Calculated properties

Calculations on MoWS3Te in P21/m with r²SCAN (remark: doubtful: it includes the strain energy of another functional's geometry) yield a formation enthalpy of -0.74 eV per atom. Calculations on rock-salt ScN in Fm-3m with GGA-PBEsol yield a formation enthalpy of -2.11 eV per atom. In the lab, ScN (Fm-3m) shows a formation enthalpy of -68 kcal/mol (298 K). Calculations on intermetallic KYAg8 in C2/m with r2SCAN+SOC (remark: doubtful: it includes the strain energy of another functional's geometry) yield a formation enthalpy of 0.02 eV per atom. Calculations on lanthanum iron hafnium sulfide (La2FeHfS6) in Fm-3m with SevenNet-0 (machine-learned potential) yield a formation enthalpy of -1.41 eV per atom. With GGA-PBEsol, we obtain for mercury zinc selenide (Hg3ZnSe4) in P3m1 a formation enthalpy of -0.29 eV per atom. Calculations on Ta2W2S3Se5 in P3m1 with PBE+D3(BJ) yield a formation enthalpy of -0.81 eV per atom. With MACE-MPA-0 (machine-learned potential), we obtain for yttrium iron aluminum silicide (YFe3AlSi) in P63/mmc a formation enthalpy of -0.41 eV per atom. With SCAN, we obtain for SnGeO4 in Pnc2 (remark: doubtful: it includes the strain energy of another functional's geometry) a formation enthalpy of -1.84 eV per atom. Calculations on zirconium titanate in P-4m2 with GGA-PBEsol yield a formation enthalpy of -3.24 eV per atom. When ZrTiO4 (Pbcn) is measured, the formation enthalpy is -2024.1 kJ/mol, or -3.4964 eV/atom (298 K). With r²SCAN, we obtain for cadmium indium tin oxide (CdIn2SnO6) in P-6m2 a formation enthalpy of -1.49 eV per atom. With GGA-PBE, we obtain for La2CoNiTe6 in R-3 a formation enthalpy of -0.76 eV per atom. With GGA-PBE, we obtain for Hf3LaCaLiO9 in P3m1 a formation enthalpy of -3.22 eV per atom. With LDA, we obtain for intermetallic LiCoGa2 in Fm-3m a formation enthalpy of -0.39 eV per atom. With GGA-PBE, we obtain for TiGeSe4 in P2/m (remark: doubtful: it includes the strain energy of another functional's geometry) a formation enthalpy of -0.59 eV per atom. With PET-OMat-S (machine-learned potential), we obtain for Mg3Sn in P63/mmc a formation enthalpy of -0.11 eV per atom. Calculations on Co4HfZrSi4 in C2/m with GGA-PBE (remark: doubtful: it includes the strain energy of another functional's geometry) yield a formation enthalpy of -0.73 eV per atom. Calculations on Hg2BeTe3 in P3m1 with GGA-PBEsol yield a formation enthalpy of -0.13 eV per atom. Calculations on lead tin oxide (PbSnO2) in R3m with MACE-MPA-0 (machine-learned potential) yield a formation enthalpy of -1.15 eV per atom. With r²SCAN, we obtain for intermetallic Fe2CoNi in P4/mmm (remark: doubtful: it includes the strain energy of another functional's geometry) a formation enthalpy of -0.09 eV per atom. With LDA, we obtain for indium gallium nitride (In2Ga3N5) in C2 (remark: doubtful: it includes the strain energy of another functional's geometry) a formation enthalpy of -0.53 eV per atom. With PET-MAD-S 1.6 (machine-learned potential), we obtain for rubidium lithium lead chloride (RbLiPb2Cl6) in P4/mmm a formation enthalpy of -1.49 eV per atom. With GGA-PBE, we obtain for Li2BiNbO6 in R3 (remark: doubtful: it includes the strain energy of another functional's geometry) a formation enthalpy of -1.84 eV per atom. Calculations on Nb4S3Se4Te in P3m1 with r2SCAN+D3(BJ) yield a formation enthalpy of -1.01 eV per atom. With RPBE, we obtain for lanthanum copper cobalt germanide (LaCuCoGe2) in I-4m2 (remark: doubtful: it includes the strain energy of another functional's geometry) a formation enthalpy of -0.40 eV per atom. Calculations on yttrium scandate in R3c with SevenNet-0 (machine-learned potential) yield a formation enthalpy of -3.57 eV per atom. With LDA, we obtain for Nb2TiWO8 in Cm (remark: doubtful: it includes the strain energy of another functional's geometry) a formation enthalpy of -2.73 eV per atom. Calculations on strontium silver gold arsenide (Sr2AgAuAs2) in P-6m2 with PET-OMat-S (machine-learned potential) yield a formation enthalpy of -0.86 eV per atom. With MACE-MPA-0 (machine-learned potential), we obtain for Sc4Al3N7 in Immm a formation enthalpy of -1.58 eV per atom. With rSCAN, we obtain for WTaGe2Si2 in C2 (remark: doubtful: it includes the strain energy of another functional's geometry) a formation enthalpy of -0.09 eV per atom. With SevenNet-l3i5 (machine-learned potential), we obtain for tin zinc oxide (SnZnO2) in P4mm (remark: doubtful: it includes the strain energy of another functional's geometry) a formation enthalpy of -1.15 eV per atom. With GGA-PBE, we obtain for B3AsSb2 in I-4m2 (remark: doubtful: it includes the strain energy of another functional's geometry) a formation enthalpy of 0.28 eV per atom. Calculations on hafnium tantalum titanium silicide (Hf3TaTi4Si8) in Pm with PET-OMat-S (machine-learned potential) yield a formation enthalpy of -0.74 eV per atom.